DFT results

At the rev-vdW-DF2 level, the (110) surface of Ta2CN (Cmc21, no. 36) (12.4 Å thick film) shows a vacuum work function of 3.33 eV.